Computed values

When triclinic C14H12N4O4 (P-1, triclinic) is calculated with r2SCAN+rVV10, the average partial charge on carbon by Bader partitioning is 0.55 e, the average partial charge on hydrogen by Bader partitioning is 0.20 e, the average partial charge on oxygen by Bader partitioning is -1.20 e and the average partial charge on nitrogen by Bader partitioning is -1.32 e. When cubic TiCrMn2 (Fm-3m, cubic) is calculated with DFT-r2SCAN, the average partial charge on titanium by Bader partitioning is 1.03 e, the average partial charge on chromium by Bader partitioning is 0.10 e and the average partial charge on manganese by Bader partitioning is -0.56 e. We ran DFT-r2SCAN on cubic aluminum fluoride (Im-3, cubic) and found that its average partial charge on aluminum by Bader partitioning is 2.66 e and its average partial charge on fluorine by Bader partitioning is -0.89 e. We ran DFT-r2SCAN on tetragonal CaHg4F12 (I4/mmm, tetragonal) and found that its average partial charge on calcium by Bader partitioning is 1.71 e, its average partial charge on mercury by Bader partitioning is 1.52 e and its average partial charge on fluorine by Bader partitioning is -0.65 e. We ran DFT-r2SCAN on monoclinic KCoC4O4 (C2/c, monoclinic) and found that its average partial charge on potassium by Bader partitioning is 0.91 e, its average partial charge on cobalt by Bader partitioning is 0.58 e, its average partial charge on carbon by Bader partitioning is 0.88 e and its average partial charge on oxygen by Bader partitioning is -1.25 e. When monoclinic Sc3Ag4Ga2 (C2/m, monoclinic) is calculated with DFT-r2SCAN, the average partial charge on scandium by Bader partitioning is 1.55 e, the average partial charge on silver by Bader partitioning is -0.92 e and the average partial charge on gallium by Bader partitioning is -0.49 e. When Cs5BiH2 (Cmcm) is calculated with r2SCAN+rVV10, the average partial charge on cesium by Bader partitioning is 0.67 e, the average partial charge on bismuth by Bader partitioning is -1.84 e and the average partial charge on hydrogen by Bader partitioning is -0.76 e. We ran DFT-r2SCAN on La3Ni2In7 (Cmmm) and found that its average partial charge on lanthanum by Bader partitioning is 1.40 e, its average partial charge on nickel by Bader partitioning is -0.71 e and its average partial charge on indium by Bader partitioning is -0.40 e.